Relaxed structures from a DFT study of the reaction O-H* + O-Sn(OMe)3* → (O)2Sn(OMe)2* + MeOH (later ligand exchange; following O-H* + Sn(OMe)4 → O-Sn(OMe)3* + MeOH; the grafted Sn is bonded to one O and one OH of the surface) on hydroxylated rutile SnO2(110), with 4.7 terminal OH and 4.7 bridging OH per nm²

They can include metastable forms and reference structures, such as a clean host or a free molecule. Learned potentials proposed many of the starting structures, and made any amorphous part.

A slab (C2H28O110Sn49), relaxed in r2SCAN+rVV10 with the first 90 atoms held:
189
Lattice="11.7086 0 0 4.0184 10.9974 0 0 0 32.5" pbc="T T F"
H 0.828 0.143 6.004
H 3.453 1.976 6.006
H 6.062 3.806 6
H 8.692 5.643 6.003
H 11.317 7.475 6.007
H 13.927 9.304 6.001
O 2.922 1.295 6.444
O 5.537 3.125 6.444
O 8.164 4.962 6.444
O 10.786 6.794 6.445
O 13.402 8.622 6.445
O 4.319 10.459 6.444
H 6.565 1.755 6.693
H 9.187 3.588 6.692
H 11.807 5.422 6.694
H 2.718 7.256 6.695
H 5.341 9.089 6.694
H 7.963 10.921 6.693
O 7.095 1.01 7.107
O 9.716 2.843 7.107
O 12.337 4.676 7.109
O 3.249 6.51 7.108
O 5.871 8.343 7.108
O 8.492 10.176 7.108
O 9.669 0.12 8.24
O 12.29 1.953 8.241
O 3.202 3.786 8.242
O 5.824 5.619 8.24
O 8.445 7.452 8.241
O 11.066 9.284 8.242
Sn 2.659 1.777 8.392
Sn 5.279 3.61 8.392
Sn 7.901 5.443 8.391
Sn 10.522 7.275 8.392
Sn 13.143 9.109 8.392
Sn 4.056 10.942 8.392
Sn 8.5 1.793 8.464
Sn 11.122 3.626 8.466
Sn 2.034 5.459 8.466
Sn 4.655 7.292 8.465
Sn 7.277 9.125 8.466
Sn 9.898 10.958 8.466
O 4.719 1.633 8.638
O 7.339 3.466 8.635
O 9.961 5.299 8.638
O 12.582 7.132 8.639
O 3.494 8.965 8.635
O 6.116 10.798 8.637
O 7.262 0.776 9.745
O 9.883 2.609 9.745
O 12.504 4.442 9.746
O 3.417 6.274 9.745
O 6.038 8.107 9.745
O 8.659 9.94 9.746
O 11.658 0.071 10.449
O 2.571 1.904 10.45
O 5.192 3.738 10.449
O 7.813 5.571 10.449
O 10.434 7.403 10.45
O 13.055 9.236 10.45
Sn 1.314 0.911 11.747
O 5.114 1.058 11.712
Sn 3.936 2.744 11.747
O 7.735 2.891 11.712
Sn 6.556 4.577 11.747
O 10.356 4.724 11.713
Sn 9.178 6.41 11.747
O 12.977 6.557 11.713
Sn 11.799 8.243 11.747
O 3.89 8.39 11.713
Sn 14.42 10.076 11.748
O 6.511 10.223 11.714
Sn 7.173 0.905 11.802
Sn 9.794 2.737 11.802
Sn 12.415 4.57 11.802
Sn 3.328 6.403 11.802
Sn 5.949 8.236 11.802
Sn 8.57 10.069 11.803
O 9.226 0.759 11.857
O 11.847 2.592 11.857
O 2.76 4.425 11.858
O 5.381 6.258 11.858
O 8.002 8.091 11.858
O 10.623 9.924 11.857
O 2.657 1.782 13.054
O 5.278 3.615 13.054
O 7.899 5.448 13.054
O 10.52 7.281 13.055
O 13.141 9.114 13.055
O 4.054 10.947 13.054
O 7.129 0.976 13.844
O 9.751 2.809 13.849
O 5.899 8.3 13.844
O 8.524 10.137 13.839
O 12.371 4.639 13.857
O 3.278 6.467 13.85
O 12.264 2.002 15.048
O 11.041 9.326 15.043
Sn 5.848 0.012 15.143
Sn 11.7 0.023 15.101
O 9.646 0.163 15.06
Sn 2.603 1.849 15.123
Sn 5.227 3.678 15.102
O 3.172 3.828 15.064
Sn 7.849 5.516 15.098
O 5.792 5.658 15.052
Sn 10.475 7.348 15.096
O 8.422 7.495 15.051
Sn 7.244 9.177 15.14
Sn 13.096 9.177 15.09
O 4.661 1.694 15.188
Sn 8.472 1.849 15.154
O 7.286 3.529 15.186
Sn 11.093 3.684 15.166
O 9.91 5.363 15.184
Sn 13.711 5.511 15.167
O 12.533 7.191 15.177
Sn 4.616 7.338 15.151
O 3.45 9.032 15.19
O 6.064 10.861 15.178
O 7.205 0.857 16.44
O 5.984 8.18 16.432
O 8.601 10.026 16.429
O 9.834 2.696 16.453
O 12.456 4.537 16.487
O 3.344 6.378 16.471
O 7.773 5.623 17.149
O 13.021 9.259 17.131
O 11.623 0.151 17.162
O 2.483 1.963 17.197
O 5.127 3.789 17.156
O 10.433 7.426 17.15
O 6.463 10.272 18.238
O 5.057 1.126 18.273
O 7.678 2.951 18.266
O 10.327 4.774 18.278
O 3.866 8.464 18.344
Sn 3.882 2.782 18.444
Sn 6.519 4.608 18.424
Sn 9.159 6.439 18.424
O 12.976 6.631 18.422
Sn 11.757 8.294 18.439
Sn 14.361 10.152 18.386
Sn 1.257 0.9 18.529
Sn 7.118 0.972 18.495
Sn 9.746 2.812 18.513
Sn 3.305 6.496 18.543
Sn 5.959 8.271 18.471
Sn 8.517 10.145 18.484
O 9.189 0.832 18.598
Sn 12.386 4.628 18.554
O 5.353 6.272 18.586
O 8.027 8.124 18.564
O 10.573 9.965 18.596
O 11.826 2.611 18.712
O 2.756 4.49 18.725
O 13.049 9.235 19.689
O 2.689 1.709 19.835
O 5.301 3.567 19.795
O 7.925 5.407 19.778
O 10.543 7.237 19.795
O 4.016 10.761 19.839
H 3.236 0.962 20.227
H 5.829 2.827 20.21
H 8.447 4.666 20.204
H 11.071 6.493 20.214
O 5.95 8.507 20.439
O 8.261 10.573 20.447
O 6.884 1.416 20.458
O 9.454 3.266 20.467
O 12.071 5.101 20.493
O 3.4 7.106 20.587
H 13.338 9.174 20.703
H 7.71 9.872 20.832
H 6.333 0.741 20.88
H 8.868 2.606 20.864
H 11.528 4.42 20.916
H 2.651 6.815 21.124
Sn 4.248 9.084 21.162
H 9.767 0.334 21.918
O 14.063 9.257 21.874
C 13.71 10.46 22.575
H 6.67 10.679 22.788
H 6.847 8.911 22.884
O 4.875 9.621 22.942
H 12.676 10.35 22.905
C 6.257 9.764 23.231
H 14.363 10.59 23.435
H 6.36 9.836 24.316

A slab (C2H28O110Sn49), relaxed in r2SCAN+rVV10 with the first 90 atoms held:
189
Lattice="11.7086 0 0 4.0184 10.9974 0 0 0 32.5" pbc="T T F"
H 0.828 0.143 6.004
H 3.453 1.976 6.006
H 6.062 3.806 6
H 8.692 5.643 6.003
H 11.317 7.475 6.007
H 13.927 9.304 6.001
O 2.922 1.295 6.444
O 5.537 3.125 6.444
O 8.164 4.962 6.444
O 10.786 6.794 6.445
O 13.402 8.622 6.445
O 4.319 10.459 6.444
H 6.565 1.755 6.693
H 9.187 3.588 6.692
H 11.807 5.422 6.694
H 2.718 7.256 6.695
H 5.341 9.089 6.694
H 7.963 10.921 6.693
O 7.095 1.01 7.107
O 9.716 2.843 7.107
O 12.337 4.676 7.109
O 3.249 6.51 7.108
O 5.871 8.343 7.108
O 8.492 10.176 7.108
O 9.669 0.12 8.24
O 12.29 1.953 8.241
O 3.202 3.786 8.242
O 5.824 5.619 8.24
O 8.445 7.452 8.241
O 11.066 9.284 8.242
Sn 2.659 1.777 8.392
Sn 5.279 3.61 8.392
Sn 7.901 5.443 8.391
Sn 10.522 7.275 8.392
Sn 13.143 9.109 8.392
Sn 4.056 10.942 8.392
Sn 8.5 1.793 8.464
Sn 11.122 3.626 8.466
Sn 2.034 5.459 8.466
Sn 4.655 7.292 8.465
Sn 7.277 9.125 8.466
Sn 9.898 10.958 8.466
O 4.719 1.633 8.638
O 7.339 3.466 8.635
O 9.961 5.299 8.638
O 12.582 7.132 8.639
O 3.494 8.965 8.635
O 6.116 10.798 8.637
O 7.262 0.776 9.745
O 9.883 2.609 9.745
O 12.504 4.442 9.746
O 3.417 6.274 9.745
O 6.038 8.107 9.745
O 8.659 9.94 9.746
O 11.658 0.071 10.449
O 2.571 1.904 10.45
O 5.192 3.738 10.449
O 7.813 5.571 10.449
O 10.434 7.403 10.45
O 13.055 9.236 10.45
Sn 1.314 0.911 11.747
O 5.114 1.058 11.712
Sn 3.936 2.744 11.747
O 7.735 2.891 11.712
Sn 6.556 4.577 11.747
O 10.356 4.724 11.713
Sn 9.178 6.41 11.747
O 12.977 6.557 11.713
Sn 11.799 8.243 11.747
O 3.89 8.39 11.713
Sn 14.42 10.076 11.748
O 6.511 10.223 11.714
Sn 7.173 0.905 11.802
Sn 9.794 2.737 11.802
Sn 12.415 4.57 11.802
Sn 3.328 6.403 11.802
Sn 5.949 8.236 11.802
Sn 8.57 10.069 11.803
O 9.226 0.759 11.857
O 11.847 2.592 11.857
O 2.76 4.425 11.858
O 5.381 6.258 11.858
O 8.002 8.091 11.858
O 10.623 9.924 11.857
O 2.657 1.782 13.054
O 5.278 3.615 13.054
O 7.899 5.448 13.054
O 10.52 7.281 13.055
O 13.141 9.114 13.055
O 4.054 10.947 13.054
O 7.129 0.976 13.844
O 9.751 2.808 13.85
O 5.899 8.3 13.844
O 8.524 10.137 13.839
O 12.371 4.639 13.858
O 3.278 6.467 13.851
O 12.264 2.002 15.048
O 11.04 9.326 15.043
Sn 5.848 0.012 15.143
Sn 11.7 0.023 15.1
O 9.646 0.163 15.06
Sn 2.603 1.849 15.123
Sn 5.227 3.678 15.102
O 3.172 3.828 15.064
Sn 7.849 5.516 15.098
O 5.792 5.658 15.053
Sn 10.476 7.347 15.096
O 8.422 7.495 15.052
Sn 7.244 9.177 15.139
Sn 13.096 9.177 15.09
O 4.661 1.694 15.188
Sn 8.472 1.849 15.154
O 7.286 3.529 15.186
Sn 11.093 3.684 15.167
O 9.91 5.363 15.184
Sn 13.71 5.51 15.167
O 12.533 7.191 15.177
Sn 4.616 7.338 15.151
O 3.45 9.032 15.19
O 6.064 10.861 15.178
O 7.205 0.857 16.44
O 5.984 8.179 16.432
O 8.601 10.026 16.429
O 9.834 2.697 16.454
O 12.456 4.537 16.487
O 3.344 6.378 16.471
O 7.773 5.623 17.15
O 13.021 9.259 17.13
O 11.623 0.151 17.161
O 2.484 1.963 17.197
O 5.127 3.789 17.156
O 10.433 7.426 17.15
O 6.463 10.272 18.238
O 5.057 1.126 18.274
O 7.678 2.951 18.267
O 10.327 4.775 18.279
O 3.866 8.464 18.346
Sn 3.883 2.782 18.444
Sn 6.519 4.608 18.424
Sn 9.159 6.439 18.425
O 12.976 6.631 18.423
Sn 11.757 8.294 18.438
Sn 14.361 10.153 18.385
Sn 1.257 0.9 18.529
Sn 7.118 0.971 18.495
Sn 9.746 2.812 18.513
Sn 3.306 6.496 18.543
Sn 5.96 8.271 18.472
Sn 8.517 10.144 18.484
O 9.189 0.832 18.597
Sn 12.386 4.628 18.555
O 5.354 6.272 18.588
O 8.028 8.124 18.563
O 10.572 9.965 18.596
O 11.826 2.611 18.712
O 2.757 4.49 18.724
O 13.049 9.236 19.686
O 2.689 1.708 19.835
O 5.301 3.567 19.796
O 7.925 5.408 19.779
O 10.543 7.24 19.796
O 4.017 10.76 19.838
H 3.236 0.961 20.226
H 5.829 2.828 20.211
H 8.447 4.666 20.206
H 11.07 6.497 20.216
O 5.952 8.508 20.439
O 8.258 10.57 20.446
O 6.884 1.413 20.459
O 9.455 3.265 20.467
O 12.073 5.099 20.494
O 3.4 7.106 20.589
H 13.337 9.188 20.703
H 7.705 9.869 20.828
H 6.33 0.739 20.879
H 8.871 2.602 20.865
H 11.53 4.418 20.916
H 2.646 6.82 21.122
Sn 4.247 9.082 21.159
O 14.062 9.269 21.867
H 9.991 0.363 22.012
C 13.724 10.47 22.58
H 12.642 10.471 22.722
H 6.675 10.656 22.77
H 6.829 8.89 22.929
O 4.866 9.625 22.941
C 6.246 9.763 23.239
H 14.229 10.478 23.544
H 6.338 9.872 24.322

A slab (C2H28O110Sn49), relaxed in r2SCAN+rVV10 with the first 90 atoms held:
189
Lattice="11.7086 0 0 4.0184 10.9974 0 0 0 32.5" pbc="T T F"
H 0.828 0.143 6.004
H 3.453 1.976 6.006
H 6.062 3.806 6
H 8.692 5.643 6.003
H 11.317 7.475 6.007
H 13.927 9.304 6.001
O 2.922 1.295 6.444
O 5.537 3.125 6.444
O 8.164 4.962 6.444
O 10.786 6.794 6.445
O 13.402 8.622 6.445
O 4.319 10.459 6.444
H 6.565 1.755 6.693
H 9.187 3.588 6.692
H 11.807 5.422 6.694
H 2.718 7.256 6.695
H 5.341 9.089 6.694
H 7.963 10.921 6.693
O 7.095 1.01 7.107
O 9.716 2.843 7.107
O 12.337 4.676 7.109
O 3.249 6.51 7.108
O 5.871 8.343 7.108
O 8.492 10.176 7.108
O 9.669 0.12 8.24
O 12.29 1.953 8.241
O 3.202 3.786 8.242
O 5.824 5.619 8.24
O 8.445 7.452 8.241
O 11.066 9.284 8.242
Sn 2.659 1.777 8.392
Sn 5.279 3.61 8.392
Sn 7.901 5.443 8.391
Sn 10.522 7.275 8.392
Sn 13.143 9.109 8.392
Sn 4.056 10.942 8.392
Sn 8.5 1.793 8.464
Sn 11.122 3.626 8.466
Sn 2.034 5.459 8.466
Sn 4.655 7.292 8.465
Sn 7.277 9.125 8.466
Sn 9.898 10.958 8.466
O 4.719 1.633 8.638
O 7.339 3.466 8.635
O 9.961 5.299 8.638
O 12.582 7.132 8.639
O 3.494 8.965 8.635
O 6.116 10.798 8.637
O 7.262 0.776 9.745
O 9.883 2.609 9.745
O 12.504 4.442 9.746
O 3.417 6.274 9.745
O 6.038 8.107 9.745
O 8.659 9.94 9.746
O 11.658 0.071 10.449
O 2.571 1.904 10.45
O 5.192 3.738 10.449
O 7.813 5.571 10.449
O 10.434 7.403 10.45
O 13.055 9.236 10.45
Sn 1.314 0.911 11.747
O 5.114 1.058 11.712
Sn 3.936 2.744 11.747
O 7.735 2.891 11.712
Sn 6.556 4.577 11.747
O 10.356 4.724 11.713
Sn 9.178 6.41 11.747
O 12.977 6.557 11.713
Sn 11.799 8.243 11.747
O 3.89 8.39 11.713
Sn 14.42 10.076 11.748
O 6.511 10.223 11.714
Sn 7.173 0.905 11.802
Sn 9.794 2.737 11.802
Sn 12.415 4.57 11.802
Sn 3.328 6.403 11.802
Sn 5.949 8.236 11.802
Sn 8.57 10.069 11.803
O 9.226 0.759 11.857
O 11.847 2.592 11.857
O 2.76 4.425 11.858
O 5.381 6.258 11.858
O 8.002 8.091 11.858
O 10.623 9.924 11.857
O 2.657 1.782 13.054
O 5.278 3.615 13.054
O 7.899 5.448 13.054
O 10.52 7.281 13.055
O 13.141 9.114 13.055
O 4.054 10.947 13.054
O 7.128 0.976 13.844
O 9.751 2.809 13.85
O 5.899 8.3 13.844
O 8.524 10.137 13.839
O 12.37 4.639 13.858
O 3.278 6.467 13.85
O 12.263 2.002 15.048
O 11.04 9.326 15.043
Sn 5.848 0.012 15.143
Sn 11.7 0.023 15.101
O 9.646 0.164 15.06
Sn 2.603 1.849 15.123
Sn 5.227 3.678 15.102
O 3.172 3.828 15.064
Sn 7.849 5.516 15.098
O 5.792 5.658 15.052
Sn 10.475 7.347 15.096
O 8.421 7.495 15.051
Sn 7.244 9.177 15.139
Sn 13.096 9.178 15.09
O 4.661 1.694 15.188
Sn 8.472 1.849 15.154
O 7.286 3.529 15.185
Sn 11.093 3.684 15.166
O 9.91 5.363 15.184
Sn 13.71 5.511 15.167
O 12.533 7.191 15.177
Sn 4.616 7.338 15.15
O 3.45 9.033 15.19
O 6.064 10.861 15.178
O 7.205 0.857 16.44
O 5.984 8.18 16.432
O 8.601 10.027 16.429
O 9.834 2.696 16.454
O 12.456 4.536 16.487
O 3.344 6.378 16.47
O 7.773 5.624 17.15
O 13.021 9.26 17.129
O 11.622 0.151 17.162
O 2.483 1.963 17.197
O 5.127 3.789 17.156
O 10.433 7.426 17.15
O 6.462 10.272 18.238
O 5.056 1.126 18.274
O 7.678 2.951 18.266
O 10.327 4.775 18.28
O 3.865 8.464 18.346
Sn 3.882 2.782 18.444
Sn 6.519 4.608 18.424
Sn 9.159 6.439 18.426
O 12.976 6.631 18.421
Sn 11.757 8.294 18.437
Sn 14.36 10.152 18.386
Sn 1.256 0.9 18.53
Sn 7.118 0.972 18.495
Sn 9.746 2.812 18.513
Sn 3.306 6.496 18.543
Sn 5.959 8.271 18.471
Sn 8.517 10.145 18.484
O 9.188 0.832 18.598
Sn 12.386 4.629 18.554
O 5.354 6.273 18.586
O 8.027 8.125 18.564
O 10.572 9.966 18.596
O 11.825 2.611 18.713
O 2.756 4.49 18.724
O 13.048 9.234 19.687
O 2.689 1.709 19.835
O 5.301 3.567 19.795
O 7.925 5.407 19.779
O 10.544 7.24 19.796
O 4.014 10.76 19.84
H 3.236 0.962 20.226
H 5.828 2.829 20.211
H 8.448 4.666 20.205
H 11.072 6.496 20.215
O 5.951 8.508 20.438
O 8.258 10.572 20.446
O 6.886 1.417 20.458
O 9.454 3.266 20.467
O 12.072 5.102 20.493
O 3.402 7.104 20.586
H 13.34 9.161 20.701
H 7.704 9.872 20.829
H 6.337 0.74 20.881
H 8.866 2.607 20.865
H 11.53 4.422 20.917
H 2.653 6.814 21.125
Sn 4.246 9.083 21.16
H 9.675 0.305 21.878
O 14.06 9.243 21.871
C 13.683 10.446 22.559
H 6.664 10.68 22.788
H 6.845 8.912 22.877
O 4.872 9.618 22.941
H 12.668 10.3 22.932
C 6.254 9.763 23.228
H 14.363 10.626 23.389
H 6.358 9.832 24.313

A slab (C2H28O110Sn49), relaxed in r2SCAN+rVV10 with the first 90 atoms held:
189
Lattice="11.7086 0 0 4.0184 10.9974 0 0 0 32.5" pbc="T T F"
H 0.828 0.143 6.003
H 3.453 1.976 6.006
H 6.062 3.806 6
H 8.692 5.643 6.003
H 11.317 7.475 6.007
H 13.927 9.304 6.001
O 2.922 1.295 6.444
O 5.537 3.125 6.444
O 8.164 4.962 6.444
O 10.786 6.794 6.445
O 13.402 8.622 6.445
O 4.319 10.459 6.444
H 6.565 1.755 6.693
H 9.187 3.588 6.692
H 11.807 5.422 6.694
H 2.718 7.256 6.695
H 5.341 9.089 6.694
H 7.963 10.921 6.693
O 7.095 1.01 7.107
O 9.716 2.843 7.107
O 12.337 4.676 7.109
O 3.249 6.51 7.108
O 5.871 8.343 7.108
O 8.492 10.176 7.108
O 9.669 0.12 8.24
O 12.29 1.953 8.241
O 3.202 3.786 8.242
O 5.824 5.618 8.24
O 8.445 7.452 8.241
O 11.066 9.284 8.242
Sn 2.659 1.777 8.392
Sn 5.279 3.61 8.392
Sn 7.901 5.443 8.391
Sn 10.522 7.275 8.392
Sn 13.143 9.109 8.392
Sn 4.056 10.942 8.392
Sn 8.5 1.793 8.464
Sn 11.122 3.626 8.466
Sn 2.034 5.459 8.466
Sn 4.655 7.292 8.465
Sn 7.277 9.125 8.466
Sn 9.898 10.958 8.466
O 4.719 1.633 8.638
O 7.339 3.466 8.635
O 9.961 5.299 8.638
O 12.582 7.132 8.638
O 3.494 8.965 8.635
O 6.116 10.798 8.637
O 7.262 0.776 9.745
O 9.883 2.609 9.745
O 12.504 4.442 9.746
O 3.417 6.274 9.746
O 6.038 8.107 9.745
O 8.659 9.94 9.746
O 11.658 0.071 10.449
O 5.192 3.738 10.449
O 7.813 5.57 10.449
O 2.571 1.904 10.45
O 10.434 7.403 10.45
O 13.056 9.236 10.45
Sn 1.314 0.911 11.747
O 5.114 1.058 11.712
Sn 3.936 2.744 11.747
O 7.735 2.891 11.712
Sn 6.556 4.577 11.747
O 10.356 4.724 11.713
Sn 9.178 6.41 11.747
O 12.977 6.557 11.713
Sn 11.799 8.243 11.747
O 3.89 8.39 11.713
Sn 14.42 10.076 11.748
O 6.511 10.223 11.714
Sn 7.173 0.904 11.802
Sn 9.794 2.737 11.802
Sn 12.415 4.57 11.802
Sn 3.328 6.403 11.802
Sn 5.949 8.236 11.802
Sn 8.57 10.069 11.802
O 9.226 0.759 11.857
O 11.847 2.592 11.857
O 2.76 4.425 11.858
O 5.381 6.258 11.858
O 8.002 8.091 11.858
O 10.623 9.924 11.857
O 2.657 1.782 13.054
O 5.278 3.615 13.054
O 7.899 5.448 13.054
O 10.52 7.28 13.054
O 13.141 9.114 13.054
O 4.054 10.947 13.054
O 7.127 0.973 13.847
O 9.748 2.804 13.848
O 12.369 4.636 13.848
O 3.278 6.471 13.848
O 5.901 8.306 13.848
O 8.52 10.137 13.847
O 5.802 5.665 15.049
Sn 5.844 0.01 15.15
Sn 11.697 0.016 15.097
O 9.644 0.162 15.057
Sn 2.61 1.849 15.095
O 12.264 1.995 15.053
Sn 5.23 3.686 15.097
O 3.175 3.829 15.05
Sn 7.855 5.516 15.1
Sn 4.623 7.343 15.148
Sn 10.472 7.348 15.106
O 8.417 7.498 15.051
Sn 13.091 9.181 15.103
O 11.038 9.325 15.05
O 4.669 1.698 15.184
Sn 8.469 1.847 15.158
O 7.288 3.531 15.184
Sn 11.089 3.678 15.157
O 9.911 5.365 15.183
Sn 13.706 5.509 15.159
O 12.531 7.196 15.186
O 3.442 9.027 15.195
Sn 7.241 9.176 15.156
O 6.064 10.859 15.181
O 7.211 0.841 16.443
O 3.372 6.356 16.446
O 9.83 2.698 16.454
O 12.437 4.533 16.458
O 5.97 8.198 16.461
O 8.597 10.02 16.453
O 2.537 1.946 17.146
O 5.146 3.81 17.149
O 11.628 0.12 17.155
O 7.787 5.641 17.157
O 10.39 7.463 17.168
O 13.011 9.292 17.164
O 7.674 2.94 18.228
O 5.072 1.115 18.268
O 10.316 4.787 18.312
O 12.96 6.638 18.266
O 6.456 10.279 18.304
Sn 1.283 0.973 18.428
Sn 3.913 2.783 18.423
Sn 6.54 4.616 18.421
O 3.826 8.437 18.373
Sn 14.383 10.133 18.423
Sn 7.135 0.961 18.495
Sn 9.74 2.817 18.521
Sn 12.366 4.641 18.527
Sn 3.287 6.428 18.496
Sn 9.151 6.456 18.46
Sn 5.906 8.304 18.52
Sn 11.772 8.28 18.456
Sn 8.523 10.139 18.51
O 9.211 0.815 18.617
O 11.816 2.632 18.645
O 2.723 4.426 18.571
O 5.383 6.296 18.634
O 10.589 9.955 18.638
O 7.978 8.131 18.683
O 2.692 1.745 19.789
O 5.313 3.578 19.787
O 7.93 5.391 19.8
O 10.568 7.229 19.813
O 13.095 9.223 19.769
O 4.083 10.933 19.795
H 3.219 1.002 20.206
H 5.841 2.833 20.196
H 8.458 4.622 20.203
H 11.111 6.47 20.214
H 4.621 10.203 20.196
O 6.885 1.439 20.449
O 9.35 3.24 20.453
O 12.108 5.139 20.456
O 3.151 6.442 20.489
O 5.622 8.676 20.503
O 8.288 10.626 20.464
H 13.483 8.991 20.661
H 8.739 2.57 20.799
H 12.96 5.452 20.801
H 6.343 0.763 20.882
H 7.787 9.935 20.918
Sn 4.268 7.652 21.497
O 14.529 8.93 21.946
H 6.988 6.566 22.432
H 5.919 5.148 22.536
H 15.521 10.693 22.503
C 14.689 10.055 22.813
H 13.773 10.646 22.764
C 6.184 6.1 23.009
O 5.044 6.957 23.139
H 14.845 9.727 23.843
H 6.548 5.9 24.017

A slab (C2H28O110Sn49), relaxed in r2SCAN+rVV10 with the first 90 atoms held:
189
Lattice="11.7086 0 0 4.0184 10.9974 0 0 0 32.5" pbc="T T F"
H 0.828 0.143 6.004
H 3.453 1.976 6.006
H 6.062 3.806 6
H 8.692 5.643 6.003
H 11.317 7.475 6.007
H 13.927 9.304 6.001
O 2.922 1.295 6.444
O 5.537 3.125 6.444
O 8.164 4.962 6.444
O 10.786 6.794 6.445
O 13.402 8.622 6.445
O 4.319 10.459 6.444
H 6.565 1.755 6.693
H 9.187 3.588 6.692
H 11.807 5.422 6.694
H 2.718 7.256 6.695
H 5.341 9.089 6.694
H 7.963 10.921 6.693
O 7.095 1.01 7.107
O 9.716 2.843 7.107
O 12.337 4.676 7.109
O 3.249 6.51 7.108
O 5.871 8.343 7.108
O 8.492 10.176 7.108
O 9.669 0.12 8.24
O 12.29 1.953 8.241
O 3.202 3.786 8.242
O 5.824 5.619 8.24
O 8.445 7.452 8.241
O 11.066 9.284 8.242
Sn 2.659 1.777 8.392
Sn 5.279 3.61 8.392
Sn 7.901 5.443 8.391
Sn 10.522 7.275 8.392
Sn 13.143 9.109 8.392
Sn 4.056 10.942 8.392
Sn 8.5 1.793 8.464
Sn 11.122 3.626 8.466
Sn 2.034 5.459 8.466
Sn 4.655 7.292 8.465
Sn 7.277 9.125 8.466
Sn 9.898 10.958 8.466
O 4.719 1.633 8.638
O 7.339 3.466 8.635
O 9.961 5.299 8.638
O 12.582 7.132 8.639
O 3.494 8.965 8.635
O 6.116 10.798 8.637
O 7.262 0.776 9.745
O 9.883 2.609 9.745
O 12.504 4.442 9.746
O 3.417 6.274 9.745
O 6.038 8.107 9.745
O 8.659 9.94 9.746
O 11.658 0.071 10.449
O 2.571 1.904 10.45
O 5.192 3.738 10.449
O 7.813 5.571 10.449
O 10.434 7.403 10.45
O 13.055 9.236 10.45
Sn 1.314 0.911 11.747
O 5.114 1.058 11.712
Sn 3.936 2.744 11.747
O 7.735 2.891 11.712
Sn 6.556 4.577 11.747
O 10.356 4.724 11.713
Sn 9.178 6.41 11.747
O 12.977 6.557 11.713
Sn 11.799 8.243 11.747
O 3.89 8.39 11.713
Sn 14.42 10.076 11.748
O 6.511 10.223 11.714
Sn 7.173 0.905 11.802
Sn 9.794 2.737 11.802
Sn 12.415 4.57 11.802
Sn 3.328 6.403 11.802
Sn 5.949 8.236 11.802
Sn 8.57 10.069 11.803
O 9.226 0.759 11.857
O 11.847 2.592 11.857
O 2.76 4.425 11.858
O 5.381 6.258 11.858
O 8.002 8.091 11.858
O 10.623 9.924 11.857
O 2.657 1.782 13.054
O 5.278 3.615 13.054
O 7.899 5.448 13.054
O 10.52 7.281 13.055
O 13.141 9.114 13.055
O 4.054 10.947 13.054
O 7.124 0.973 13.846
O 9.748 2.806 13.845
O 12.372 4.638 13.849
O 5.899 8.302 13.849
O 8.521 10.137 13.848
O 3.279 6.47 13.852
O 11.04 9.328 15.049
Sn 11.695 0.018 15.096
O 9.641 0.159 15.056
Sn 2.61 1.85 15.095
Sn 8.466 1.844 15.148
O 12.265 1.998 15.055
Sn 5.23 3.684 15.098
O 3.177 3.829 15.05
Sn 7.853 5.518 15.097
O 5.798 5.663 15.053
Sn 10.474 7.351 15.105
O 8.419 7.499 15.055
Sn 13.092 9.178 15.107
Sn 5.845 0.01 15.154
O 4.67 1.697 15.182
O 7.289 3.531 15.185
Sn 11.09 3.683 15.155
O 9.91 5.367 15.176
Sn 13.71 5.51 15.164
O 12.532 7.195 15.189
Sn 4.62 7.342 15.158
O 3.441 9.028 15.197
Sn 7.239 9.177 15.154
O 6.062 10.862 15.179
O 7.21 0.849 16.449
O 9.831 2.683 16.437
O 12.44 4.539 16.46
O 3.358 6.365 16.465
O 5.969 8.202 16.457
O 8.599 10.021 16.452
O 2.541 1.949 17.146
O 7.779 5.64 17.148
O 11.622 0.121 17.152
O 5.147 3.803 17.152
O 10.406 7.47 17.166
O 13.012 9.278 17.174
O 10.296 4.782 18.232
O 5.073 1.118 18.278
O 7.685 2.946 18.259
O 6.457 10.281 18.284
Sn 1.287 0.969 18.419
Sn 3.909 2.786 18.433
Sn 6.538 4.619 18.417
Sn 9.152 6.459 18.434
O 12.953 6.624 18.358
O 3.827 8.438 18.379
Sn 14.385 10.131 18.427
Sn 7.135 0.963 18.506
Sn 9.745 2.815 18.488
Sn 12.36 4.641 18.531
Sn 3.293 6.424 18.53
Sn 5.908 8.307 18.516
Sn 11.771 8.281 18.477
Sn 8.523 10.14 18.51
O 9.214 0.819 18.622
O 11.818 2.627 18.635
O 2.713 4.425 18.581
O 5.396 6.299 18.609
O 10.589 9.957 18.647
O 7.981 8.132 18.663
O 2.688 1.74 19.789
O 5.316 3.583 19.788
O 7.932 5.406 19.794
O 10.55 7.221 19.81
O 13.094 9.232 19.78
O 4.087 10.939 19.792
H 3.214 0.994 20.204
H 5.845 2.842 20.202
H 8.465 4.659 20.2
H 11.074 6.447 20.211
H 4.627 10.211 20.194
O 9.481 3.28 20.447
O 6.897 1.446 20.459
O 11.963 5.064 20.459
O 3.253 6.436 20.51
O 5.657 8.702 20.496
O 8.262 10.61 20.464
H 13.494 8.99 20.663
H 11.364 4.388 20.813
H 6.36 0.773 20.9
H 8.931 2.602 20.867
H 7.724 9.927 20.888
Sn 4.314 7.679 21.515
O 14.57 8.964 21.929
H 7.068 6.758 22.441
H 3.944 10.646 22.565
H 13.89 10.781 22.582
H 6.099 5.284 22.687
C 14.726 10.104 22.773
C 6.312 6.285 23.078
O 5.121 7.072 23.179
H 14.712 9.807 23.824
H 6.718 6.189 24.086
